DFT-r2SCAN gives monoclinic Ag2CsF8Hf (space group C2/m) an electron effective mass at 16° from the normal to the ab plane of 8.8 m0, an effective mass of electrons along the crystallographic b axis of 17 m0 and an electron m* at 16° relative to the a axis of 33 m0.
DFT-r2SCAN predicts that tetragonal Nb8RhSb4Si2 (space group I-42m) has an EFG V_zz (Nb) of 4.32 ×10²¹ V/m², a Nb quadrupolar asymmetry parameter η_Q of 0.84, an absolute value of the nuclear quadrupole coupling constant of niobium of 33.5 MHz, a highest nuclear quadrupole resonance frequency of niobium of 5.24 MHz, an EFG V_zz (Rh) of -3.28 ×10²¹ V/m² and a Rh quadrupolar asymmetry parameter η_Q of 0.00.
DFT-HSE06 gives orthorhombic gadolinium orthotantalate (space group Cmc21) a theoretical direct band gap of 5.34 eV and a theoretical band gap with SOC of 5.04 eV.
DFT-r2SCAN predicts that cubic C6Mn21Mo2 (space group Fm-3m) has a formation energy from the elements of 0.02 eV per atom.
DFT-r2SCAN predicts that hexagonal La3MnO6S3W (space group P63/m) has a W–O nearest-neighbor distance of 1.93 Å, a Mn–S nearest-neighbor distance of 2.41 Å and a La–O nearest-neighbor distance of 2.44 Å.
r2SCAN+rVV10 predicts that orthorhombic EuInNa2Sb2 (space group Pmc21) has a net magnetic moment μ of 0.00 μ_B/atom.
r2SCAN+rVV10 gives tetragonal Te4Zr (space group P4/mcc) a wavelength of the reflectance dip of 660 nm and a R_min at the reflectivity dip of 37 %.
DFT-r2SCAN predicts that SmMo2SbO9 (space group C2/c) has a CBM effective mass of 2.90 m0.
r2SCAN+rVV10 predicts that C15H22O (space group P21) has a hole mass along the b-axis of 7.0 m0.
DFT-r2SCAN predicts that monoclinic AgAu5 (space group Cm) has a theoretical E_gap of 0.00 eV.
DFT-r2SCAN predicts that NaY2OsO6 (space group P21/c) has an Os–O nearest-neighbor distance of 1.95 Å, a Na–O nearest-neighbor distance of 2.22 Å and an Y–O nearest-neighbor distance of 2.23 Å.
r2SCAN+rVV10 gives monoclinic InNaSTe (space group Cc) a CBM effective mass of 0.26 m0.